Calculated properties

| crystal | space group | case | theory | density of states within about 0.4 eV of the Fermi level [states/eV per atom] | largest spin moment on one atom [μB] |
|---|---|---|---|---|---|
| MnFeNi2 | Pmmm | -2% biaxial strain in the (001) plane | LDA (VWN) | 1.088 | 2.512 |